Calculated properties

[GGA-PBEsol] Fe7Co (#229), under biaxial strain of -2% in the (001) plane: density of electronic states g(E) within roughly 0.2 eV on either side of the Fermi level = 0.858 states/eV per atom, electron spin polarization in an energy window around EF = 27.62 %, largest single-site spin moment (m_max) = 2.305 Bohr magnetons, strain energy = 9.203 meV per atom, avg. in-plane stress (+ = tension) = -6.379 GPa
[r²SCAN] P2O2S (#139) (remark: doubtful): density of electronic states g(E) within roughly 0.2 eV on either side of the Fermi level = 0.043 states/eV per atom
[GGA-PBE] TiNbN2 (#123): density of electronic states g(E) within roughly 0.2 eV on either side of the Fermi level = 0.463 states/eV per atom, mean magnitude of the group velocity on the Fermi surface = 7.721 10⁵ m/s, ΔE relative to P-6m2 = -73.74 meV per atom
[GGA-PBEsol] ScWPt2 (#38): density of electronic states g(E) within roughly 0.2 eV on either side of the Fermi level = 0.482 states/eV per atom, mean magnitude of the group velocity on the Fermi surface = 2.930 10⁵ m/s
[GGA-PBE] MoCo (#123): density of electronic states g(E) within roughly 0.2 eV on either side of the Fermi level = 0.883 states/eV per atom, electron spin polarization in an energy window around EF = -33.41 %, largest single-site spin moment (m_max) = 1.850 Bohr magnetons
[revTPSS] BiAlPAs (#25), under 0.5 GPa (remark: doubtful): density of electronic states g(E) within roughly 0.2 eV on either side of the Fermi level = 0.176 states/eV per atom
[LDA (VWN)] Co4BC (#97), spin-unpolarized: density of electronic states g(E) within roughly 0.2 eV on either side of the Fermi level = 1.629 states/eV per atom
[GGA-PBE] ZrTiSi2 (Pmn21), +0.8% biaxial strain in the (010) plane: density of electronic states g(E) within roughly 0.2 eV on either side of the Fermi level = 0.303 states/eV per atom, strain energy = 1.669 meV per atom, avg. in-plane stress (+ = tension) = 2.127 GPa
[GGA-PBEsol] rocksalt lanthanum monotelluride (#225), under biaxial strain of +1.5% in the (110) plane: density of electronic states g(E) within roughly 0.2 eV on either side of the Fermi level = 0.689 states/eV per atom, mean magnitude of the group velocity on the Fermi surface = 6.433 10⁵ m/s, strain energy = 4.152 meV per atom, avg. in-plane stress (+ = tension) = 1.354 GPa
[WC] Li2NaPb (#225): density of electronic states g(E) within roughly 0.2 eV on either side of the Fermi level = 0.435 states/eV per atom, mean magnitude of the group velocity on the Fermi surface = 6.340 10⁵ m/s
[rev-vdW-DF2] Ge2Ti2Te5 (#164), uniaxial strain ∥ [11-20]: +1%: density of electronic states g(E) within roughly 0.2 eV on either side of the Fermi level = 0.745 states/eV per atom, strain energy = 0.536 meV per atom, uniaxial stress (tension positive) = 0.580 GPa
[GGA-PBEsol] Mn3AuZn2 (#65), uniaxial strain ∥ [001]: +0.8%: density of electronic states g(E) within roughly 0.2 eV on either side of the Fermi level = 0.864 states/eV per atom, electron spin polarization in an energy window around EF = -54.88 %, largest single-site spin moment (m_max) = 3.156 Bohr magnetons, strain energy = 0.197 meV per atom, uniaxial stress (tension positive) = 0.583 GPa
[r²SCAN] TiAs (Fm-3m): density of electronic states g(E) within roughly 0.2 eV on either side of the Fermi level = 0.770 states/eV per atom, mean magnitude of the group velocity on the Fermi surface = 4.484 10⁵ m/s, G_Hill = 71.21 GPa, VRH-averaged elastic modulus E = 179.4 GPa, elastic modulus C11 = 288.5 GPa, elastic modulus C12 = 42.08 GPa
[WC] TaMo2S5Se, two-dimensional (2D) nanosheet: density of electronic states g(E) within roughly 0.2 eV on either side of the Fermi level = 0.335 states/eV per atom
[PW91] L12 PtNi3: density of electronic states g(E) within roughly 0.2 eV on either side of the Fermi level = 1.616 states/eV per atom, mean magnitude of the group velocity on the Fermi surface = 2.559 10⁵ m/s, electron spin polarization in an energy window around EF = -59.45 %, largest single-site spin moment (m_max) = 0.672 Bohr magnetons
[r²SCAN] 1T-niobium(IV) telluride (#164), +1.12% shear deformation between [1-100] and [0001]: density of electronic states g(E) within roughly 0.2 eV on either side of the Fermi level = 0.606 states/eV per atom, mean magnitude of the group velocity on the Fermi surface = 4.864 10⁵ m/s
[rSCAN] NbMoN2 (#164), under biaxial strain of +3% in the (11-20) plane: density of electronic states g(E) within roughly 0.2 eV on either side of the Fermi level = 0.414 states/eV per atom
[r²SCAN] Si2SeCTe5 (#156): density of electronic states g(E) within roughly 0.2 eV on either side of the Fermi level = 0.118 states/eV per atom
[r²SCAN] Sr2TiNbO6 (#123), uniaxial strain ∥ [110]: +0.8%: density of electronic states g(E) within roughly 0.2 eV on either side of the Fermi level = 0.199 states/eV per atom, strain energy = 0.565 meV per atom, uniaxial stress (tension positive) = 2.020 GPa
[LAK] Mn2Co5Ni (#123): density of electronic states g(E) within roughly 0.2 eV on either side of the Fermi level = 0.773 states/eV per atom, electron spin polarization in an energy window around EF = -62.00 %, largest single-site spin moment (m_max) = 3.256 Bohr magnetons
[vdW-DF-cx] Ni2InSn (Fm-3m): density of electronic states g(E) within roughly 0.2 eV on either side of the Fermi level = 0.319 states/eV per atom, mean magnitude of the group velocity on the Fermi surface = 8.132 10⁵ m/s
[GGA-PBEsol] HfZrCN (#160), under biaxial strain of +1.5% in the (0001) plane: density of electronic states g(E) within roughly 0.2 eV on either side of the Fermi level = 0.242 states/eV per atom, mean magnitude of the group velocity on the Fermi surface = 8.437 10⁵ m/s, strain energy = 8.834 meV per atom, avg. in-plane stress (+ = tension) = 7.789 GPa
[LAK] Au2PbCO (#38) (remark: doubtful): density of electronic states g(E) within roughly 0.2 eV on either side of the Fermi level = 0.287 states/eV per atom
[GGA-PBE] Mn6Ga2CN (#123), uniaxial strain ∥ [001]: -1.5%: density of electronic states g(E) within roughly 0.2 eV on either side of the Fermi level = 0.747 states/eV per atom, electron spin polarization in an energy window around EF = -37.22 %, largest single-site spin moment (m_max) = 1.318 Bohr magnetons, strain energy = 3.209 meV per atom, uniaxial stress (tension positive) = -6.538 GPa
[GGA-PBE] NbMoN2Br2 (#187): density of electronic states g(E) within roughly 0.2 eV on either side of the Fermi level = 0.882 states/eV per atom
[GGA-PBEsol] TiWO4 (I-4m2), -1.5% biaxial strain in the (001) plane: density of electronic states g(E) within roughly 0.2 eV on either side of the Fermi level = 0.270 states/eV per atom, strain energy = 12.26 meV per atom, avg. in-plane stress (+ = tension) = -12.35 GPa
[optB88-vdW] CaHgSn2 (#123): density of electronic states g(E) within roughly 0.2 eV on either side of the Fermi level = 0.476 states/eV per atom
[PBE+D3(BJ)] Ag2PNS4 (#8), under biaxial strain of +1.6% in the (001) plane: density of electronic states g(E) within roughly 0.2 eV on either side of the Fermi level = 0.370 states/eV per atom, strain energy = 0.414 meV per atom, avg. in-plane stress (+ = tension) = 0.263 GPa
[GGA-PBEsol] TiNbGe2Si2 (#5): density of electronic states g(E) within roughly 0.2 eV on either side of the Fermi level = 0.293 states/eV per atom
[WC] Ti2CN (#166), +3% (0001) biaxial strain, out-of-plane dimension fixed: density of electronic states g(E) within roughly 0.2 eV on either side of the Fermi level = 0.352 states/eV per atom, mean magnitude of the group velocity on the Fermi surface = 5.592 10⁵ m/s
[GGA-PBE] B2 ruthenium monosilicide, under 4.5 GPa: density of electronic states g(E) within roughly 0.2 eV on either side of the Fermi level = 0.121 states/eV per atom, G_Hill = 116.6 GPa, VRH-averaged elastic modulus E = 306.8 GPa, enthalpy with the P213 phase taken as zero = -11.66 meV per atom, Poisson's ratio (Voigt–Reuss–Hill average) = 0.316, polycrystalline longitudinal sound velocity = 7.087 km/s
[LDA] WPI (#187): density of electronic states g(E) within roughly 0.2 eV on either side of the Fermi level = 0.568 states/eV per atom